Computed values

Compound & Symmetry & System & Functional & Result \\
\hline
Sr3Hf2O7 & Ccce & S substituting for O (site 2 of 3), 1 in 14 & r2SCAN+D3(BJ) & substitutional energy 2.18 eV \\
Fe3Co2Ni7 & C2 & - & HSEsol & theoretical band-gap energy 0.00 eV \\
Ga2AlPSb2 & #119 & neutral Sb antisite on the Ga site, calculated in a cell of 30 atoms & evGW0@r2SCAN & theoretical largest eigenvalue gap in the neighborhood of the Fermi level 0.771 eV; theoretical E_LUMO − E_HOMO 0.771 eV \\
gold oxide (Au3O4) & #14 & Ag replacing Au (site 2 of 2), 1 out of 12 & DFT-PBEsol & substitutional energy -0.56 eV \\